| Compound | System | Functional | Remark | Result |
|---|---|---|---|---|
| methylated amorphous SiO<sub>2</sub> with 2.8 Si-CH<sub>3</sub>/nm² and 1.4 OH/nm² (model of SiOCH) | BCl3 adsorbed, surface cell area 1.45 nm² | transition-state theory on ωB97M-V//r²SCAN+rVV10 | not checked against measurements; one patch of a glass that a learned potential made; the slab may have a lower form | log10 of the rate coefficient for molecular desorption in s⁻¹ at 150 °C 11.8; log10 of the rate coefficient for molecular desorption in s⁻¹ at 250 °C 12.8 |
| clean (110) facet of W | tetrakis(dimethylamido)hafnium adsorbed on a full inhibitor layer of ethanethiol (bound by EtSH → C2H5S* + ½ H2; 6.1 per nm²), less one molecule per cell,, surface cell area 1.48 nm² | transition-state theory on r²SCAN+rVV10 | not checked against measurements; with estimated vibrations | log10 of the rate coefficient for molecular desorption in s⁻¹ at 150 °C 12.2 |
| OH-terminated amorphous HfO<sub>2</sub> (6.7 OH nm⁻²) | HfI4 adsorbed on a full inhibitor layer of acetylacetone (enol) (bound by Hacac + OH* → C5H7O2* + H2O; 3.3 per nm²), surface cell area 1.19 nm² | transition-state theory on HSE06-D3(BJ)//r²SCAN+rVV10 | not checked against measurements; one patch of a glass that a learned potential made; the adsorbed precursor has a lower state, perhaps behind a barrier; with estimated vibrations | log10 of the rate coefficient for molecular desorption in s⁻¹ at 150 °C 9.3; log10 of the rate coefficient for molecular desorption in s⁻¹ at 250 °C 11.0; log10 of the rate coefficient for molecular desorption in s⁻¹ at 350 °C 12.1 |
| clean (100) surface of TiN | tricarbonyl(cycloheptatriene)molybdenum adsorbed on a full inhibitor layer of butylphosphonic acid (bound by BuPO3H2 → PC4H10O3* + ½ H2; 5.6 per nm²), less one molecule per cell,, surface cell area 1.78 nm² | transition-state theory on r²SCAN+rVV10 | not checked against measurements; its electronic state is in doubt; with estimated vibrations | log10 of the rate coefficient for molecular desorption in s⁻¹ at 150 °C 12.5 |